DFT results

AM05 predicts that Hg substituting for In in InSeS [P21/c] (1 in 8) (remark: doubtful: it includes the strain energy of another functional's geometry) has a substitution energy of 1.77 eV.